Simulation summary

At the a mean-field microkinetic model on RPBE//rev-vdW-DF2 (worse than guessing on published processes) level, thermal ALD of Mo on Mo(110) from MoBr4, then CH3CH2OH (doses: 10 Pa for 2 s then 100 Pa for 10 s, with 5 s purges) (remark: this model missed its lab check; etching, with solid Mo2C favoured; that may be false, as this functional puts deposition too far uphill; not yet steady; etching may be this functional's error) shows a net Mo loading per cycle at T = 400 °C of -0.91 atoms/nm².